Task: estimate the optB86b-vdW result for single-layer HfS2 capped with an oppositely oriented SnS2 monolayer in the AbC AcB arrangement (site letters run upward, cations lowercase and anions uppercase, layers constrained to equal in-plane lattice constants) (remark: not checked against measurements).
Answer: electrostatic potential offset between vacuum plateaus (top minus bottom) 10.0 mV, interlayer shear mode of rigid layers 17.2 cm-1 and rigid-layer breathing mode frequency 32.8 cm-1

Task: estimate the transition-state theory on optB88-vdW//r²SCAN+rVV10 result for tricarbonyl(trimethylenemethane)ruthenium adsorbed on a full inhibitor layer of 2,2,6,6-tetramethyl-3,5-heptanedione (enol) (bound by Hthd + NH2* → C11H19O2* + NH3; 1.7 per nm²), less one molecule per cell, on a-Si3N4 with an areal density of 4.3 per nm² for NH2 and 4.3 per nm² for NH (surface cell area 1.16 nm²) (remark: not checked against measurements; one patch of a glass that a learned potential made; the reference layer relaxed to a lower form; the slab has a lower form; with estimated vibrations).
Answer: Arrhenius activation energy E_a,des for desorption of the intact molecule, T = 250 °C 0.84 eV, log10 k_des (k_des in s⁻¹) for desorption of the intact molecule at 150 °C 7.5, log10 k_des (k_des in s⁻¹) for desorption of the intact molecule at 250 °C 9.5 and log10 k_des (k_des in s⁻¹) for desorption of the intact molecule at 350 °C 10.7

Task: estimate the PBEsol ΔSCF on r²SCAN+rVV10 geometries result for a Ru atom (in C10H9Ru; bonded to 10 C, and to Pt of the surface) of the adsorbed product of the step RuCp2 → C10H9Ru* + H* (RuCp2 dissociates at a C-H bond of a ring) on pristine platinum (111) substrate (coverage = 0.94/nm2) (remark: not checked against measurements; the program warned about the relaxation's electronic state; the product may have lower forms; less sure for a transition metal in a compound).
Answer: core-level Ru 3d5/2 binding-energy shift (relative to Ru bonded to 10 C in gaseous RuCp2, after adding the adsorbate-free surface's work function) 0.46 eV

Task: estimate the optB88-vdW//r²SCAN+rVV10 result for the reaction O-H* + Mo(MeCp)(CO)2(NO) → O-Mo(CO)2(NO)* + MeCpH (Mo(MeCp)(CO)2(NO) = dicarbonyl(methylcyclopentadienyl)(nitrosyl)molybdenum) at a full inhibitor layer of acetic acid (bound by AcOH + OH* → C2H3O2* + H2O; 5.4 per nm²) on amorphous Al2O3 with 7.2 OH per 100 Å² of surface (surface cell area 1.11 nm²) (remark: not checked against measurements; one patch of a glass that a learned potential made; the reference layer relaxed to a lower form; the slab has a lower form).
Answer: transition-state energy referenced to the reactants at infinite separation 2.17 eV, surface reaction barrier starting from the adsorbed state 3.00 eV, change in transition-state energy due to the inhibitor (inhibited − uninhibited, most favorable site on each) 2.17 eV, ΔE_rxn (separated reactants → adsorbed products) 1.54 eV and overall reaction energy, separated reactants to separated products 1.97 eV

Task: estimate the DD-PBE0 result for interstitial H in amorphous In-Ga-Zn oxide (In:Ga:Zn = 1:3:6) (154-atom sample no. 2, Fermi level at the conduction band minimum, against ½H2) (remark: a learned potential made the glass; the activation energy is too high, to judge by measurements).
Answer: combined formation (lowest) and long-range migration energy, E_f + E_b, in the +1 charge state 0.87 eV

Task: estimate the r2SCAN result for a Zn atom (neighbours O at 1.86, 1.91, 1.99 and 2.11 Å; nearest metal In at 2.97 Å; 2.72 Å from the defect) at interstitial H (charge 0; as H on metal; nearest metals Zn at 1.7 Å, Zn at 2.7 Å, Zn at 2.8 Å, Ga at 2.9 Å and Zn at 3.0 Å) in amorphous InGaZnO4 (remark: a learned potential made the glass; the isotropic part lacks core polarization; this form is never the stable one in HSE06).
Answer: ⁶⁷Zn Fermi contact coupling constant -7.9 MHz, ⁶⁷Zn hyperfine principal value (smallest in magnitude) -7.4 MHz, ⁶⁷Zn hyperfine tensor eigenvalue of second-largest magnitude -7.9 MHz and largest-magnitude principal component of the zinc-67 hyperfine interaction -8.3 MHz

Q: What does r²SCAN-D4//ωB97X-D3(BJ) give for the gas-phase DEA reaction SnOI + e⁻ → SnO + I⁻ (remark: not checked against measurements)?
A: The thermochemical threshold at 0 K is -2.03 eV.

Task: estimate the HSE06 result for interstitial H in a stack of orthorhombic Hf0.5Zr0.5O2 between TiN(111) electrodes (interface 1, 1.8 Å from the electrode's surface plane, 6.3×10¹³ /cm²) (remark: one site in one model; run without spin; not checked against measurements).
Answer: E_form (E_F = electrode Fermi level, μ referenced to molecular H2) -1.01 eV

Task: estimate the LDA result for Nb,N-codoped monoclinic ZrO2 (P21/c) with Nb on 12.5% of cation sites and N on 6.25% of anion sites (fully relaxed, single Zr28Nb4O60N4 SQS) (remark: not checked against measurements).
Answer: shortest pseudocubic lattice parameter 5.069 Å, middle pseudocubic lattice parameter 5.152 Å and long-axis lattice parameter of the pseudocubic cell 5.242 Å

Q: What does scalar-relativistic Hartree-Fock give for an isolated pair of neutral Ne and Kr atoms (lowest electronic state found, relative to the separate atoms) (remark: the same calculation in r2SCAN missed its lab check on noble gases' repulsion below 80 eV)?
A: The interaction potential at an internuclear distance of 0.15 Å is 11872.6 eV, the interaction potential at an internuclear distance of 0.2 Å is 6949.1 eV, the interaction potential at an internuclear distance of 0.25 Å is 4410.4 eV, the interaction potential at an internuclear distance of 0.3 Å is 2900.3 eV, the interaction potential at an internuclear distance of 0.35 Å is 1975.4 eV and the interaction potential at an internuclear distance of 0.4 Å is 1391.5 eV.

Task: estimate the RPBE//r²SCAN+rVV10 result for the reaction O-BCl2* + H → O-BCl* + HCl (ligand's removal by a hydrogen atom; following O-H* + BCl3 → O-BCl2* + HCl; the grafted B is bonded to one O of the surface) on α-cristobalite SiO2(101) with 4.9 Q3 silanols (single Si-OH) per nm² (1.63 nm² supercell) (remark: not checked against measurements).
Answer: ΔE_ads before reaction (negative if bound) 0.07 eV, reaction energy ΔE, separated reactants → separated products 0.34 eV, ΔE_rxn from the separated reactants to the adsorbed products, prior to desorption 0.22 eV and energy of desorption of the gaseous product 0.13 eV

Task: estimate the rev-vdW-DF2 result for the reaction Ni(tmeda)Cl2* + AlI2* → Ni(tmeda)Cl* + AlClI2* on Al/Ni-terminated NiAl(110) (tmeda: tetramethylethylenediamine) (remark: this method puts whole depositions too far uphill; a pose with a barely broken bond is lower).
Answer: energy change of the surface reaction, each species adsorbed on its own -1.24 eV

Task: estimate the ωB97X-D3(BJ) result for the ligand-exchange pathway from Ni(CH2CHCH2)2 + Zn(C2H5)2 to Ni(CH2CHCH2)(C2H5) + Zn(CH2CHCH2)(C2H5) in the gas phase.
Answer: distance between the newly bonded Zn and C atoms in the second product 1.96 Å, Mayer bond order (MBO) of the newly formed Zn–C bond in the second product 1.02 and charge on the zinc centre in the second product by Hirshfeld partitioning 0.49 e

Q: What does rev-vdW-DF2 give for a 3-atom Ir cluster on monolayer MoS2 (unreacted with the surface) (remark: the same calculation in r2SCAN+rVV10 missed its lab check; rests on an intact structure that is metastable against reacting with the surface)?
A: The energy of the heaped or upright form less the flat-lying form is -0.22 eV.

Task: estimate the CCSD(T)//PBE0-D3(BJ) result for the gas-phase reaction WOF4(PH3) → WOF4 + PH3.
Answer: enthalpy of bond dissociation at 298 K 45.3 kJ mol⁻¹

Task: estimate the PBEsol result for a single Al adatom on Al(111) with Zn in a quarter of its top layer (remark: the same calculation in r2SCAN+rVV10 missed its lab check on metal adatoms; the added element's arrangement is assumed).
Answer: energy of adsorption from the free atom (negative for stable adsorption) -3.007 eV

Q: What does RPBE ΔSCF on r²SCAN+rVV10 geometries give for an F atom (in C4F5; bonded to C; one of 4 alike) of reacted hexafluorobutadiene (split into C4F5 (on Ti) and F (on Ti)) on bare TiN (100) substrate (coverage = 0.86/nm2) (remark: not checked against measurements; other products may be lower; the hole is probably overscreened in this small cell; a charge-transfer final state, so the main line may lie higher)?
A: The core-level shift (CLS) of F 1s, after addition of the surface's pre-adsorption work function, with respect to F bonded to C and 1.31 Å from its heavy neighbour in the free C4F6 molecule is -3.42 eV.

Q: What does HSE06 ΔSCF give for an N atom (bonded to 3 Ga at 1.86 to 1.88 Å; 4.0 Å from the defect's centre; 0.8 Å into the Al0.25Ga0.75N from the interface at the N face (000-1) of Al0.25Ga0.75N) at a Si dangling bond (backed by three N) (charge -1; 1.0 Å into the amorphous Si3N4 from the interface at the N face (000-1) of Al0.25Ga0.75N) in a stack of Si3N4 on the polar faces of Al0.25Ga0.75N (remark: atoms' shifts narrowly missed their lab check; one small model of the interface)?
A: The N 1s core-level shift (CLS) from the mean binding energy inside the Al0.25Ga0.75N in the absence of the defect is -1.16 eV.

Task: estimate the r²SCAN-D4/SMD//B3LYP-D4 with no outer waters result for the aqueous conversion of [Fe(C2H6NO)(H2O)4]²⁺ (octahedral, sextet, ligand bound by 1 alcohol O and 1 amine N) to [Fe(C2H7NO)(OH)(H2O)4]²⁺ (octahedral, sextet, ligand bound by 1 alcohol O, protonated at amine N) (balanced by liquid water; ligand, in any protonation state: ethanolamine) (remark: not checked against measurements).
Answer: standard-state Gibbs free energy change (25 °C) -9.4 kJ mol⁻¹

Q: What does CCSD(T)//ωB97X-D3(BJ) give for gaseous MoO2Me (name: methyldioxomolybdenum) (remark: not checked against measurements; a ground state's spin is unsure)?
A: The adiabatic electron affinity (EA_a) is 1.88 eV and the VDE (anion) is 2.36 eV.

Q: What does ωB97M-V//ωB97X-D3(BJ) give for gaseous Ge(CF3) (name: (trifluoromethyl)germanium)?
A: The energy of the optimised, rearranged cation relative to the vertically ionised molecule is -1.01 eV and the ΔE_relax (anion, neutral geometry → anion geometry) is -0.13 eV.

Task: estimate the harmonic transition-state theory on rev-vdW-DF2 result for the H-transfer step from adsorbed CH3C(CH)CH3 to the Ru(10-15) surface, CH3C(CH)CH3* → CH3C(C)CH3* + H* (remark: this method missed its lab check on barriers).
Answer: log10 of the forward rate coefficient in s⁻¹ at 200 °C 10.8, log10 of the forward rate coefficient in s⁻¹ at 300 °C 11.2, log10 of the forward rate coefficient in s⁻¹ at 400 °C 11.5 and lg(k_rev/s⁻¹) at 300 °C, site-normalised, unit coverages 5.2

Task: estimate the ωB97M-V/SMD//B3LYP-D4 with no outer waters result for [MoO3(C2H4NO2)2]2- in aqueous media (distorted octahedral, singlet, ligand bound by 2 amine N and 1 carboxyl O; ligand, in any protonation state: glycinate).
Answer: orbital energy of the HOMO -9.648 eV, LUMO energy (may be a diffuse state) 0.924 eV, implicit-solvent free energy of solvation -824.0 kJ mol⁻¹ and dipole moment about the center of mass 10.34 D

Task: estimate the optB88-vdW//rev-vdW-DF2 result for the reaction TiBr4* → TiBr3* + Br* on Si-terminated C54-TiSi2(111) precovered with 8.8 Br per nm² (supercell area of 1.36 nm²) (remark: the same calculation in rev-vdW-DF2 missed its lab check on clean surfaces' barriers; the surface itself rearranges; it may split as it lands; the layer has a lower arrangement that the search missed; the barrier may be too high, as the path starts above the reactants' lowest state; the layer rearranges into a higher form than its reference, and a lower one may exist; the search may have missed a lower arrangement of the layer; may include a further rebuilding of the surface; the layer is metastable; DFT didn't follow the whole path).
Answer: activation energy from the adsorbed reactant 2.80 eV